When the (11-20) surface of Tl3AsSe3 (R3m) (14.7 Å film) is calculated with HSE06@PBE, the ionization energy is 4.99 eV.

We ran WC on monoclinic Pb₃STeSe (C2) (remark: doubtful: it includes the strain energy of another functional's geometry) and found that its energy of mixing from Pb3SSe2 and Pb3STe2 in the C2/m structure is 11.49 meV/atom.

We ran HSE06 hybrid DFT on the (11-20) facet of calcium hafnate (CaHfO<sub>3</sub>) (R-3, No. 148) (5.5 Å slab) and found that its calculated band gap is 5.08 eV.

We ran EV93 on Fe<sub>3</sub>Ni<sub>3</sub>Pt (I4mm, No. 107) and found that its magnetic moment is 1.50 μB per atom.

We ran DFT-LDA on a neutral Te vacancy in ScAgTe2 (P-421m) (32-atom cell, from the pure elements) (remark: doubtful: it includes the strain energy of another functional's geometry) and found that its formation energy is 2.92 eV.

We ran PBEsol+D3(BJ) on the (010) surface of Ca3Ga4Al2 (C2/m) (8.8 Å film) and found that its density of states within about 0.2 eV of the Fermi level is 0.603 states/eV per atom.

When Y<sub>2</sub>Cu<sub>2</sub>Ga (C2/m, No. 12) is calculated with HSE06 hybrid DFT (remark: doubtful: the average over energy may be far from the value at the Fermi level itself, and can even change the other way), the density of states within about 0.4 eV of the Fermi level is 0.602 states/eV per atom.

We ran OFR2 on MgIrGe (P-62m, No. 189) (remark: doubtful: it includes the strain energy of another functional's geometry) and found that its formation energy is -0.43 eV per atom.